First-principles data

Task: estimate the detailed balance with unit sticking on RPBE//rev-vdW-DF2 result for IrCl(CO)3* on Ir(111) (remark: the same calculation in rev-vdW-DF2 missed its lab check on binding energies).
Answer: log10 of the rate constant for desorption in s⁻¹ at 200 °C 2.3, log10 of the rate constant for desorption in s⁻¹ at 300 °C 5.0 and log10 of the rate constant for desorption in s⁻¹ at 400 °C 6.9

Q: What does transition-state theory on r2SCAN+rVV10 give for the reaction benzaldehyde → C7H6O* (in which the surface's O-Si bond parts) on amorphous SiO2 surface bearing 4.1 OH groups per nm² (10 Pa gas pressure, 1.45 nm² cell) (remark: this method missed its lab check on sticking probabilities; one patch of a glass that a learned potential made; the slab has a lower form)?
A: The Arrhenius activation energy of the reaction from the adsorbed state at 250 °C is 2.03 eV, the log10 of the prefactor of the reaction from the adsorbed state in s⁻¹ at 250 °C is 12.4, the log k (base 10, k in s⁻¹) for the surface reaction from the adsorbed state at 250 °C is -7.1, the log10 k_r (reverse reaction, k_r in s⁻¹) at 250 °C is -6.2 and the log10 γ (γ = reaction probability per collision) at 250 °C is -13.8.

Q: What does HSE06 ΔSCF on r2SCAN+rVV10 geometries give for a C atom (in C9H17HfN2O3; bonded to 3 H and N; one of 3 alike) of the adsorbed product of the step O-Hf(C5H5)(NMe2)2* + O3 → O-Hf(C5H5)(NMe2)(NMeCH2-OOOH)* (earlier: HfCp(NMe2)3 binds at O-H and loses NMe2 as HNMe2) on hydroxylated m-HfO2(-111) with terminal and bridging OH coverages of 2.3 and 2.3 nm⁻² (coverage 0.76 × 10¹⁴ cm⁻²) (remark: not checked against measurements; the product may have lower forms)?
A: The C 1s core-level shift relative to C bonded to 3 H and one N in gas-phase CpHf(NMe2)3 is -0.48 eV.

Q: What does r2SCAN+SOC + Boltzmann transport with a constant relaxation time give for NaAlGe (P4/nmm) (geometry optimized at the r²SCAN level) (remark: the same calculation in r2SCAN missed its lab check on Hall coefficients for a constant mean free path; so anisotropic that a polycrystal's value can lie far from the mean)?
A: The weak-field ordinary Hall coefficient at 295 K with the magnetic field along the a axis is 123 ×10⁻¹⁰ m³/C, the low-field ordinary R_H (295 K, H ∥ c) is -83.8 ×10⁻¹⁰ m³/C and the orientationally averaged weak-field ordinary Hall coefficient at 295 K is 53.9 ×10⁻¹⁰ m³/C.

Q: What does rev-vdW-DF2 with HSE06 band edges give for a substitutional S impurity at the O site (SO) in C-type scandium oxide (atoms exchanged with reservoirs of the pure elements) (remark: not checked against measurements)?
A: The energy of defect formation with the Fermi level at the gap centre is 4.66 eV and the defect charge state q (E_F at midgap) is 0.00 e.

Q: What does RPBE ΔSCF on r2SCAN+rVV10 geometries give for a C atom (bonded to 2 H and 2 C; C-C 1.49 to 1.52 Å) of gaseous 1-ethylcyclopentadiene (EtCpH) (one molecule in free space)?
A: The C 1s XPS binding energy on the vacuum scale with single-line experimental calibration is 290.62 eV and the C 1s binding energy shift relative to C bonded to 4 H in gas-phase CH4 is -0.22 eV.

Q: What does PBEsol + transition-state theory with r2SCAN vibrations give for Ru2Si (Pnma) (Ru excess of 0.2 at.%) (remark: the same calculation in r2SCAN missed its lab check on diffusion in compounds; a lower path may exist)?
A: The E_a of Ru net-transport diffusivity (not tracer) at 300 °C, ∥ c is 3.99 eV, the log₁₀(D_c / cm² s⁻¹) for net Ru transport at 100 °C (non-tracer) is -54.0, the log₁₀(D_c / cm² s⁻¹) for net Ru transport at 300 °C (non-tracer) is -35.1 and the log₁₀(D_c / cm² s⁻¹) for net Ru transport at 400 °C (non-tracer) is -29.9.

Q: What does r2SCAN-D4//ωB97X-D3(BJ) give for the gas-phase dissociative ionization e⁻ + SiClBr2I → SiClBr2⁺ + I + 2 e⁻ (remark: not checked against measurements)?
A: The thermochemical threshold E_th(0 K) is 10.66 eV.

Q: What does transition-state theory on r2SCAN+rVV10 give for the reaction [C2H5O]* + HfCl4 → Cl* + [C2H5O]HfCl3* at a full inhibitor layer of ethanol (bound by EtOH → C2H5O* + ½ H2; 5.7 per nm²), less one molecule per cell, on bare ruthenium(0001) (10 Pa gas pressure, 1.57 nm² cell) (remark: not checked against measurements; an unconfirmed saddle; with estimated vibrations)?
A: The log10 k_r (reverse reaction, k_r in s⁻¹) at 250 °C is 10.4 and the log10 γ (γ = reaction probability per collision) at 250 °C is 0.0.

Task: estimate the harmonic transition-state theory on rev-vdW-DF2 result for MoOBr3(ads) → MoBr3(ads) + O(ads) on tetragonal MoSi2(110) (Mo/Si termination) (remark: this method missed its lab check on barriers; no saddle, as the path falls straight to the products).
Answer: log₁₀ of the forward rate constant k_f (s⁻¹) at 200 °C 4.0, log₁₀ of the forward rate constant k_f (s⁻¹) at 300 °C 5.5, log₁₀ of the forward rate constant k_f (s⁻¹) at 400 °C 6.6 and log10 of the reverse rate coefficient in s⁻¹ per surface site at 300 °C, for unit coverages of the reacting species 8.2

Q: What does r2SCAN with half a core hole give for an O atom (neighbours Ga at 1.87 Å (which has 4 O), Zn at 2.09 Å (3 O), In at 2.09 Å (6 O); 3.26 Å from the defect) at an O vacancy (charge 0; the missing O was bonded to 2 Ga and 1 Zn; nearest metals Ga at 2.3 Å, Zn at 2.7 Å, Ga at 3.1 Å, Ga at 3.2 Å and Zn at 3.5 Å) in InGaZnO4 in the amorphous phase (spectral broadening 1 eV, measured ZnO peak used as the energy calibration standard) (remark: not checked against measurements; a learned potential made the glass; includes a lasting rearrangement of the glass)?
A: The oxygen K-edge photoabsorption cross section at peak 1 of 2 is 1.27 Mb and the absolute height of the 2nd of 2 peaks in the oxygen K-edge absorption spectrum is 0.88 Mb.

Q: What does PBEsol give for a single Cu adatom at a B-type step on Cu(111) with Zn in every other edge site (remark: the added element's arrangement is assumed)?
A: The energy at the lower step edge relative to the terrace is -0.663 eV.